Simulation summary

Ga2Al2SnO8 [C2/m] (-1% biaxial strain in the (100) plane) was studied in r2SCAN meta-GGA (remark: doubtful), where its m_h* (harmonic average over directions) equals 3.840 m0.
Within GLLB-SC, CdHg5Te6 [C2] (+3% biaxial strain in the (001) plane, other dimensions held) is found to have a m_h* (harmonic average over directions) of 0.758 m0.
Li₂TaNbO₆ (lithium tantalum niobium oxide) [R-3] (external pressure of 6 GPa) was studied in GGA-PBE, where its m_h* (harmonic average over directions) equals 1.616 m0.
Within GFN1-xTB (tight binding), α-silicon nitride [P31c] (biaxially strained by +0.5% in the (0001) plane) (remark: doubtful) is found to have a m_h* (harmonic average over directions) of 2.506 m0.
Within r2SCAN meta-GGA, BaCdAsF [P4/nmm] (in the unit cell of BaCdSbF) is found to have a m_h* (harmonic average over directions) of 0.435 m0.
Within GLLB-SC, a sheet of molybdenum trioxide is found to have a m_h* (harmonic average over directions) of 1.349 m0.
GaInO₃ (gallium indium oxide) [C2/m] was studied in vdW-DF-cx (remark: doubtful), where its m_h* (harmonic average over directions) equals 0.526 m0.
zirconium silicate [Cmmm] (external pressure of 3 GPa) was studied in DFT-LDA, where its m_h* (harmonic average over directions) equals 1.637 m0.